Compound  Symmetry  Theory  Result
SiGe7  Amm2  r2SCAN  highest zone-center phonon frequency of the computed cell 401.8 1/cm; ΔH_mix from the I4/mmm end members Si and Ge 5.742 meV per atom
Cs₂AgPbBr₃Cl₃  Fmm2  SevenNet-0 (machine-learned potential)  highest zone-center phonon frequency of the computed cell 162.4 1/cm